Computed values

When layered hexagonal (held flat) Al0.75Sc0.25N with Zr on 6.25% of the cation sites and compensating vacancies on 2.08% of the cation sites (stress-free, one quasi-random Al32Sc12Zr3N48 cell) is calculated with r2SCAN+rVV10, the ECN(Al) is 4.4, the mean bond length at Al sites is 1.965 Å, the ECN(Sc) is 4.8, the mean bond length at Sc sites is 2.109 Å, the ECN(Zr) is 4.8 and the mean bond length at Zr sites is 2.101 Å.
When erbium-doped AlN, hexagonal BN-like polymorph with planarity enforced, 33.3% cation-site doping (stress-free, one quasi-random Al32Er16N48 cell) is calculated with r2SCAN+rVV10, the ECN(Al) is 4.1, the mean bond length at Al sites is 1.963 Å, the ECN(Er) is 4.7, the mean bond length at Er sites is 2.232 Å, the ECN(N) is 3.9 and the mean bond length at N sites is 2.021 Å.
When layered hexagonal (held flat) Al0.83Sc0.17N with Y on 8.33% of the cation sites (stress-free, one quasi-random Al36Sc8Y4N48 cell) is calculated with r2SCAN+rVV10, the ECN(Al) is 4.5, the mean bond length at Al sites is 1.972 Å, the ECN(Y) is 4.9, the mean bond length at Y sites is 2.211 Å, the ECN(Sc) is 4.8 and the mean bond length at Sc sites is 2.105 Å.
When HfO2 (polar orthorhombic Pca2₁) doped with Al on 6.25% of the cation sublattice and charge-balanced by vacancies on 1.56% of O sites ((111) film at +2% biaxial strain, one quasi-random Hf30Al2O63 cell) is calculated with r2SCAN+rVV10, the ECN(Al) is 5.1, the mean bond length at Al sites is 1.913 Å, the ECN(Hf) is 6.5, the mean bond length at Hf sites is 2.125 Å, the ECN(O) is 3.3 and the mean bond length at O sites is 2.112 Å.
We ran r2SCAN+rVV10 on wurtzite Al0.67Sc0.33N with Zn on 8.33% of the cation sites and Ti on 8.33% of the cation sites (stress-free, one quasi-random Al24Sc16Ti4Zn4N48 cell) and found that its ECN(Al) is 3.9, its mean bond length at Al sites is 1.903 Å, its ECN(Sc) is 4.0, its mean bond length at Sc sites is 2.080 Å, its ECN(Ti) is 3.9 and its mean bond length at Ti sites is 1.934 Å.
When monoclinic Hf0.5Zr0.5O2 of space group P21/c doped with La (3.12% of cation sites) and Al (3.12% of cation sites), compensated by vacancies on 1.56% of O sites (stress-free, one quasi-random Hf15Zr15LaAlO63 cell) is calculated with r2SCAN+rVV10, the ECN(Al) is 5.5, the mean bond length at Al sites is 1.963 Å, the ECN(O) is 3.4 and the mean bond length at O sites is 2.128 Å.
We ran r2SCAN+rVV10 on indium-doped AlN, hexagonal BN-like polymorph with planarity enforced, 16.7% cation-site doping (clamped to the wurtzite phase's (0001) plane at -3% biaxial strain, one quasi-random Al40In8N48 cell) and found that its ECN(Al) is 3.4, its mean bond length at Al sites is 1.802 Å, its ECN(In) is 3.2, its mean bond length at In sites is 2.027 Å, its ECN(N) is 3.2 and its mean bond length at N sites is 1.820 Å.
When zincblende AlN with 8.33% of the cations replaced by Zn and 8.33% of the anions by O (stress-free, one quasi-random Al44Zn4N44O4 cell) is calculated with r2SCAN+rVV10, the ECN(Al) is 4.0, the mean bond length at Al sites is 1.884 Å, the ECN(Zn) is 3.8, the mean bond length at Zn sites is 2.001 Å, the ECN(O) is 3.5 and the mean bond length at O sites is 1.904 Å.